1. Mo₂TaZr₃B₂CN₃ in Amm2: DFT-r2SCAN bulk modulus 291 GPa
2. Y2Te2S in Pmmn: r2SCAN+rVV10 magnetic moment 0.0 μB/atom
3. Cu₃Pd₄V in Im-3m: DFT-r2SCAN shear modulus 46 GPa, Young's modulus 127 GPa
4. Cr₁₆CoBeCd₆S₃₂ in Pmm2: DFT-r2SCAN formation energy -1.0 eV/atom
5. In₂Ir₃NiCo in Pm: DFT-r2SCAN (remark: the magnetic order is undecided) magnetic moment 0.5 μB/atom
6. WNbSrTe₅ in Pm: DFT-r2SCAN density 6.75 g/cm³, energy above competing phases 81 meV/atom, cohesive energy 4.12 eV/atom, states at Fermi level 0.24 per eV per atom
7. Ni₂ZrYSi₂ in P-6m2: the RPA on formation and cohesion (on r2SCAN's orbitals) cohesive energy by the RPA 5.44 eV per atom
8. Bi₄Sn₃Ba₃ in Cmmm: DFT-r2SCAN volume 36 Å³/atom